DFT results

At the r²SCAN+rVV10 on rev-vdW-DF2 geometries level, an ordered monolayer of the thiol C6HF5S (R-SH → RS* + ½ H2, R = pentafluorophenyl) on bare Cu(111) substrate (remark: this kind of calculation missed its lab check; without the metal adatoms that real thiolates bind) shows a surface coverage that minimizes the energy per molecule (out of 2.6, 3.04 and 3.64) of 3.04 molecules/nm². According to optB88-vdW on rev-vdW-DF2 geometries, an ordered monolayer of the alcohol C12H26O (R-OH → RO* + H*, R = dodecyl, H* on a surface anion) on bare monoclinic HfO2(-111) (remark: this kind of calculation missed its lab check; at one density or more, protons moved, so the layer isn't quite the equation's product) has a coverage Γ with the lowest energy per adsorbed molecule (2.29 or 4.58) of 2.29 molecules/nm². At the BEEF-vdW on rev-vdW-DF2 geometries level, an ordered monolayer of the phosphonic acid C10H6F17O3P (R-PO(OH)2 → RPO3* + H2, R = 1H,1H,2H,2H-perfluorodecyl) on bare W(110) (remark: this kind of calculation missed its lab check) shows a surface coverage that minimizes the energy per molecule (out of 2.36, 2.83 and 3.54) of 3.54 molecules/nm².